First-principles data

NbKS2 (P63/mmc) was studied in DFT (r2SCAN), where its theoretical density equals 4.06 g/cm^3, its E_compound − E_competing phases equals -9 meV/atom and its E_coh equals 4.70 eV atom⁻¹.

Within r2SCANh, Be3SiP2S2 (P-4m2) is found to have a V/N of 15.6 Å³/atom.

Within DFT (PBEsol), the (01-11) surface of V2NH (P-3m1) is found to have a γ_surf of 1.15 J/m².

Within DFT (r2SCAN), Tc2Mo3Si3 (I4/m) is found to have an E_compound − E_competing phases of 25 meV/atom and a density of states at the Fermi energy of 0.80 per eV per atom.

Co2V3PN (Fd-3m) was studied in DFT (r2SCAN), where its calculated band gap Eg equals 0.00 eV.

ZnMg2Sc6 (I4/mmm) was studied in DFT (LDA), where its modulus of elasticity in shear equals 27 GPa and its tensile modulus equals 70 GPa.

Within DFT (r2SCAN), Al4Si4C7 (R-3m) (temperature: 300) is found to have a κph ∥ c (300 K, BTE, r2SCAN) of 43.61 W/(m·K).

AlRu3Sc4 (Im-3m) was studied in DFT (r2SCAN), where its ΔHf equals -0.56 eV atom⁻¹.

Within hybrid DFT (HSE06), Sc2LuLaO6 (Pmc21) (temperature: 300) is found to have a BTE-predicted c-direction phonon thermal conductivity κph at 300 K in HSE06 of 2.05 W/(m·K).

BiTl (P21/m) was studied in DFT (r2SCAN), where its magnetization M equals 0.00 μ_B/atom.

Within r2SCAN+rVV10, HgGeSe3 (C2221) is found to have a B0 of 29 GPa.

Au4Ag3Pd5 (Pmm2) was studied in DFT (r2SCAN), where its ΔHf equals -0.12 eV atom⁻¹.

MoV2Si (P42/mmc) was studied in DFT (r2SCAN), where its magnetization M equals 0.00 μ_B/atom.

Within DFT (r2SCAN), Ac4AsS3 (Cmmm) is found to have a modulus of elasticity in shear of 39 GPa and a tensile modulus of 100 GPa.

Within DFT (r2SCAN), L12 Pd3Pt (Pm-3m) is found to have a modulus of elasticity in shear of 61 GPa and a tensile modulus of 167 GPa.

BaS2 (Cmce) (temperature: 600, bands: hse06, doping: 21) was studied in Boltzmann transport with scattering in proportion to the density of states (r2SCAN's bands fitted to HSE06's, with spin-orbit coupling), where its thermoelectric power for 10²¹ electrons/cm³ at 600 K assuming a relaxation time inversely proportional to the density of states equals -209 μV/K and its Seebeck coefficient α with DOS-proportional scattering at a p-type doping level of 10²¹ cm⁻³ and 600 K equals 108 μV/K.

SnIn3O6 (R3) was studied in DFT (r2SCAN), where its electrical resistivity of a square nanowire 8 nm wide at 300 K (r2SCAN) equals 85.0 μΩ cm.

Within DFT (r2SCAN), a (010)-oriented surface of W3Ti (Immm) is found to have a γ_surf of 3.12 J/m².

As measured, Co (Fm-3m) has a mean surface energy of 1.95 J/m² (solid-vapour, near melting point). Within DFT (r2SCAN), a (211)-oriented surface of fcc Co is found to have a γ_surf of 2.69 J/m².

β-GaLiO2 was studied in hybrid DFT (HSE06), where its ΔHf equals -2.11 eV atom⁻¹.

Within DFT (r2SCAN), Pt3B2 (R-3c) is found to have a ΔHf of -0.25 eV atom⁻¹.

Within r2SCAN+U+rVV10, rhombohedral BiFeO3 (R3c) is found to have a largest d33 over all crystal orientations of 65.1 pC/N, a largest e33 over all crystal orientations of 4.77 C/m², a maximum e31,f of 5.12 C/m², a hydrostatic piezoelectric strain constant of 23.5 pC/N, a minimum principal piezoelectric strain coefficient for a field along the polar axis of 4.3 pC/N and a max. piezoelectric shear coefficient d_shear of 124.4 pC/N.

Within DFT (r2SCAN), YBiAl2O6 (Pmc21) is found to have a high-frequency dielectric constant ε∞ (r2SCAN) of 4.78.

Sc2Ru3Si (P63/mmc) was studied in DFT (r2SCAN), where its V/N equals 15.8 Å³/atom.

V3CuO8 (P-1) was studied in hybrid DFT (HSE06), where its calculated band gap Eg equals 2.41 eV.

Within DFT (r2SCAN), Be4ZnSe5 (I-4m2) is found to have a theoretical density of 4.52 g/cm^3, an E_compound − E_competing phases of 17 meV/atom and an E_coh of 3.83 eV atom⁻¹.

Tl3KTe2SeS (P21) was studied in r2SCAN+rVV10, where its ΔHf equals -0.51 eV atom⁻¹.

Within r2SCAN+rVV10, a (321)-oriented surface of Tl3AsSe3 (P213) (remark: perhaps lowered by a distortion) is found to have a γ_surf of 0.38 J/m².

ZrCoBi (F-43m) was studied in DFT (r2SCAN), where its maximum directional lattice thermal conductivity at 300 K from the Boltzmann transport equation with r2SCAN equals 17.20 W/(m·K).

PtSe2 (Fd-3m) was studied in DFT (r2SCAN), where its calculated band gap volume deformation potential equals 0.48 eV, its hydrostatic pressure coefficient of Eg equals -9.8 meV per GPa and its calculated change in the minimum direct gap per unit volumetric strain equals -0.77 eV.

Within DFT (r2SCAN), Zr7N6 (R-3) is found to have a theoretical density of 7.09 g/cm^3, an E_coh of 7.09 eV atom⁻¹ and a density of states at the Fermi energy of 0.303 per eV per atom.

When WO3 (phase not stated) is measured, the band gap is 2.7 eV (indirect, approximate). WO3 (P21/c) was studied in DD-r2SCANH with spin-orbit coupling, where its calculated band gap Eg equals 3.48 eV.